Simulation summary

According to DFT-PBEsol, a (110) slab of monoclinic Pt₃Si (4.5 Å thick) has a work function φ of 5.48 eV. At the vdW-DF2 level, a (100) slab of Ta₄FeCo [I422] (6.0 Å thick) shows a work function φ of 4.01 eV. At the DFT-HSE06 level, a (100) slab of MgNi₂Si₂ [I4/mmm] (11.4 Å thick) shows a work function φ of 4.61 eV. According to DFT-HSE06, a (0001)-cut slab of Ag₃Cu (~9 Å thick) (remark: doubtful) has a work function φ of 4.38 eV. According to DFT-r2SCAN, a (010) slab of GeSiCSn [Pmm2] (5.6 Å thick) (remark: doubtful) has a work function φ of 4.71 eV. At the DFT-PBEsol level, a (100) slab of EuAu₂Ge₂ [I4/mmm] (4.4 Å thick) shows a work function φ of 4.21 eV. At the optB88-vdW level, a (110) slab of Pt₂Au [I4/mmm] (5.9 Å thick) shows a work function φ of 5.91 eV. According to EV93, a (010) slab of V₃Mo [Cmcm] (8.4 Å thick) has a work function φ of 4.15 eV.